Simulation summary

Measurements on CuSe (α, P63/mmc) find a formation enthalpy of -39.5 kJ/mol (298.15 K, direct synthesis calorimetry). According to DFT-r2SCAN, CuSe (space group P-3m1) has a formation energy of -0.20 eV per atom.
At the DFT-r2SCAN level, Ba2Au(PO4)2 (space group C2/m, no. 12) shows a formation energy of -2.54 eV per atom.
According to r2SCAN+rVV10, PNO5 (space group P-1, no. 2) has a computed band gap of 2.72 eV.
According to DFT-r2SCAN, vanadium(V) oxide arsenate (space group P1, no. 1) has a bulk modulus of 17 GPa.